Computed values

ordered Ta0.5Nb0.5N in P-3m1 by DFT-PBE => formation energy -1.3 eV atom⁻¹
Bi2S3, 2D slab by SCAN (remark: doubtful: it includes the strain energy of another functional's geometry) => formation energy -0.3 eV atom⁻¹
Sc2PBi in R-3m by DFT-PBE => formation energy -1.1 eV atom⁻¹
Ag4TiS4 in I-42m by DFT (r2SCAN) (remark: doubtful: it includes the strain energy of another functional's geometry) => formation energy -0.6 eV atom⁻¹
CuAu-ordered GaInSb2 in P-4m2 by DFT-PBE => formation energy -0.1 eV atom⁻¹
Sc2TaNbO8 in Pmmm, 1 + 1 superlattice by SevenNet-0 (machine-learned potential) => formation energy -3.1 eV atom⁻¹
IrCu in P4/nmm, 2 + 2 superlattice by PET-OMAD-S (machine-learned potential) => formation energy 0.0 eV atom⁻¹
Fe2PtPd in Pmmm by rSCAN (remark: doubtful: it includes the strain energy of another functional's geometry) => formation energy -0.2 eV atom⁻¹
In3GaTeSeS2 in P3m1, 1 + 1 superlattice by PET-OMat-S+D3(BJ) (machine-learned potential) => formation energy -0.5 eV atom⁻¹
TiZrSe2S2 in P-3m1, 2 + 2 superlattice by PBE+D3(BJ) => formation energy -1.4 eV atom⁻¹
Ni2PtRuSi2Ge2 in Pm, 1 + 1 superlattice by revPBE (remark: doubtful: it relaxed to a cell whose proportions differ from the given one's by over 8%) => formation energy -0.4 eV atom⁻¹
WTaS2Se2 in Pm by rev-vdW-DF2 (remark: doubtful: it includes the strain energy of another functional's geometry) => formation energy -0.9 eV atom⁻¹
Ir3DyB2 in P6/mmm by PET-OMat-S (machine-learned potential) => formation energy -0.7 eV atom⁻¹
RuZrSn2O6 in R3m by DFT-PBE => formation energy -1.7 eV atom⁻¹
PdBrCl in Cc, 1 + 1 superlattice by DFT (LDA) => formation energy -0.6 eV atom⁻¹
TiHfGe2Si2 in F222, 1 + 1 superlattice by PET-OMat-S (machine-learned potential) => formation energy -0.4 eV atom⁻¹
AlNb2C MAX phase in P63/mmc by DFT-PBE => formation energy -0.6 eV atom⁻¹
CeLaTa2SeS in P4mm, 1 + 1 superlattice by DFT-PBE => formation energy -0.7 eV atom⁻¹
WNbSe2Te2 in P3m1 by r2SCAN+rVV10 (remark: doubtful: it includes the strain energy of another functional's geometry) => formation energy -0.5 eV atom⁻¹
AlTi2Sb in Pmmm by DFT-PBEsol (remark: doubtful: it includes the strain energy of another functional's geometry) => formation energy -0.3 eV atom⁻¹
chalcopyrite GaCuSe2 by PET-OMAD-S (machine-learned potential) => formation energy -0.5 eV atom⁻¹ [observed: formation enthalpy -316.6 kJ/mol]
ordered Ta0.5Nb0.5Re in C2/m by DFT-PBE (remark: doubtful: it includes the strain energy of another functional's geometry) => formation energy -0.2 eV atom⁻¹
Ni2Pt2Fe3Mn in Amm2 by DFT (LDA) (remark: doubtful: it includes the strain energy of another functional's geometry) => formation energy 0.0 eV atom⁻¹
ordered RuGe0.5Si0.5 in P21 by DFT (r2SCAN) (remark: doubtful: it includes the strain energy of another functional's geometry) => formation energy -0.4 eV atom⁻¹
Mg2PbHgSe4 in P3m1, 3 + 3 superlattice by DFT-PBEsol => formation energy -0.7 eV atom⁻¹
NbPbSi2C2Sn2 in Pm, 2 + 2 superlattice by DFT-PBEsol => formation energy 0.2 eV atom⁻¹
NbN in I41md by SCAN (remark: doubtful: it includes the strain energy of another functional's geometry) => formation energy -1.3 eV atom⁻¹ [observed: NbN (ε, hexagonal, P63/mmc): formation enthalpy -234 kJ/mol]
PtNi6CuFe2Y2 in P-6m2, 2 + 2 superlattice by DFT-PBEsol => formation energy -0.3 eV atom⁻¹
AlSbO3 in Pm-3m by DFT (r2SCAN) => formation energy -2.0 eV atom⁻¹
SnTaBa2O6 in P4/mmm, 2 + 2 superlattice by MACE-MPA-0 (machine-learned potential) => formation energy -2.7 eV atom⁻¹
Ni2PdPt3CoFe in Pmm2, 1 + 1 superlattice by DFT-PBE => formation energy -0.1 eV atom⁻¹
AlLiS2 in P3m1 by SevenNet-l3i5 (machine-learned potential) => formation energy -1.1 eV atom⁻¹